Calculated properties

diamond cubic silicon (space group Fd-3m), substitutional Tl impurity (Tl_{Si}), charge 0, spin 1/2, about C3v symmetry, nucleus: Si with 4 Si at 2.33 to 2.36 Å, 2.33 Å from the atom with the most spin, mean of 3 alike
functional: r2SCAN on HSE06 geometries
remark: probably depends on the cell's size; the isotropic part lacks core polarization
isotropic part of the ²⁹Si hyperfine tensor: 0.76 MHz
anisotropic HF interaction constant b for ²⁹Si (defined by A∥ = a + 2b): -2.29 MHz